Within DFT-PBE, Sr5Co14C10 [Fmmm] is found to have a net magnetic moment μ of 0.00 Bohr magnetons per atom.
MnV5B8 [C2] was studied in DFT-r2SCAN, where its net magnetic moment μ equals 0.17 Bohr magnetons per atom.
V5Te4 [I4/m] was studied in DFT-r2SCAN (remark: doubtful: the cells may be in different spin or electronic states, so their differences needn't come from the stated change), where its net magnetic moment μ equals 0.11 Bohr magnetons per atom.
Y6Co4AgAu [I4/mmm] was studied in DFT-PBEsol, where its net magnetic moment μ equals 0.13 Bohr magnetons per atom.